Simulation summary

When a C vacancy (V_C) near the interface of SiO$_{2}$ with the polar basal faces of 4H-SiC (in the 4H-SiC, 3.8 Å away from interface 1 with SiO$_{2}$, Si face (0001)) is calculated with HSE06 (remark: one site in one model; shallow levels aren't counted), the stable charge state at the VBM of 4H-SiC is 2 e and the thermodynamically stable charge state with the Fermi level at the 4H-SiC CBM is -2 e.